[DFT (LDA)] Co2NiAl (space group P4/mmm, #123): formation energy = -0.29 eV/atom
[TASK] MgSc2SiN4 (space group I-42m, #121), on the lattice of MgGa2SiN4: calculated bandgap = 3.24 eV
[PET-MAD-S 1.6 (machine-learned potential)] Sn2Zn4SSe5 (space group Cm, #8) (remark: without LO-TO splitting): highest Γ-point phonon frequency = 314 cm⁻¹
[vdW-DF-C09] Na2PdS2 (space group Cmc21): mh* (harmonic average over directions) = 1.786 mₑ
[rev-vdW-DF2] W4PtS10 (space group C2/m, #12): cell volume per atom = 18.7 Å^3/atom
[r2SCAN+rVV10] Pb2HgO2Cl2 (space group C2/m, #12), +2.4% biaxial strain in the (010) plane: photon energy at which the absorption coefficient reaches 10 μm⁻¹ = 3.512 eV, reflectance R at λ = 589 nm = 16.65 %, index of refraction n for 589 nm light = 2.379, Im(ñ) at 589 nm = 0.000, index of refraction n for 193 nm light = 2.158, Im(ñ) at 193 nm = 1.276
[DFT-PBEsol] K3NaAu2Sb2 (space group Pm, #6): formation energy = -0.45 eV/atom
[DFT-PBEsol] MgHf3Pt2 (space group P4/mmm, #123): cell volume per atom = 18.4 Å^3/atom